Simulation summary

formula  symmetry  case  method  result  expt.
AuIn$_4$  Ccce, #68  -  DFT-PBE  density of states within about 0.2 eV of the Fermi level 0.376 states/eV per atom  -
chalcopyrite CdGeP2  I-42d  -0.75% uniaxial strain along [100]  HSE06@PBE  calculated band gap 1.6 eV  unstrained CdGeP2 (chalcopyrite, I-42d): band gap = 1.8 eV (298 K)
Hf$_2$ZrNb$_2$N$_5$  R3m, #160  -  DFT-r2SCAN  density of states within about 0.2 eV of the Fermi level 0.320 states/eV per atom  -
NbW$_2$Re  P4mm, #99  -  DFT-PBE  density of states within about 0.2 eV of the Fermi level 0.493 states/eV per atom  -
BaPbSn$_2$O$_6$  Amm2, #38  +3% biaxial strain in the (001) plane, other dimensions held  DFT-PBE  energy relative to the unstrained cell 22.08 meV/atom; mean in-plane stress, positive in tension 7.827 GPa  -
CdZnSn$_2$O$_6$  R3, #146  +0.5% biaxial strain in the (0001) plane  DFT-PBEsol  energy relative to the unstrained cell 0.514 meV/atom; mean in-plane stress, positive in tension 1.582 GPa  -
BiCu$_2$PS$_2$  I4/mmm, #139  -  DFT-PBEsol  density of states within about 0.2 eV of the Fermi level 0.757 states/eV per atom  -
CdSn$_2$GeO$_4$  Cm, #8  -  optB88-vdW  volume 17 Å³/atom  -